Formula, Symmetry, System, Functional, Remark, ω_max(Γ) [cm-1]
V2Ir3Si, No. 123, -, SevenNet-l3i5 (machine-learned potential), without LO-TO splitting, 398
ScGaAl2N4, No. 156, at 1.5 GPa, PBEsol, without LO-TO splitting, 766